Calculations on a sheet of PdTa2Te6 (space group C2/m) (2 layers) with rev-vdW-DF2 yield an E_vac − E_F of 4.82 eV.
Calculations on Ta substituting for Nb (Ta_{Nb}) (site 8 of 8) in orthorhombic Nb₈As₃P₅ (space group No. 25) (6.25% Ta) with hybrid DFT (HSE06) yield a density of electronic states g(E) within roughly 0.4 eV on either side of the Fermi level of 0.151 states/eV per atom.